Computed values

| Formula | System | Functional | Remark | Eb/n relative to isolated adatoms (positive = attractive) [eV] | per-atom energy with the bulk metal as zero [eV] |
|---|---|---|---|---|---|
| 2-atom Nb nanocluster on the Si(100)-(2×1) surface whose dimer atoms are each terminated by one H | most stable structure found, including reactions with the surface | rev-vdW-DF2 | the same calculation in r2SCAN+rVV10 missed its lab check; an atom lies within the surface; the lowest form lies wholly beneath the top layer; it reacts with the surface, and a lower structure may well be missing | 0.59 | 2.14 |